Within r2SCAN, orthorhombic LiPr₄Sn₈ (Pmm2, No. 25) is found to have a theoretical density of 7.05 g/cm3, an E_hull (compound itself excluded from the hull) of 0 meV per atom and a total DOS at the Fermi energy of 0.37 per eV per atom.